Calculated properties

We ran r²SCAN+rVV10 on RbCu2Se2 [I4/mmm, tetragonal] and found that its net magnetic moment is 0.00 μB per atom. When BiSe2 [R-3m, rhombohedral] is calculated with r²SCAN+D4, the net magnetic moment is 0.00 μB per atom. We ran r²SCAN+U on SnMo7(P2O7)8 [P-1] and found that its net magnetic moment is 0.17 μB per atom. When LiIr3 [Imm2, orthorhombic] is calculated with DFT (r2SCAN), the net magnetic moment is 0.00 μB per atom.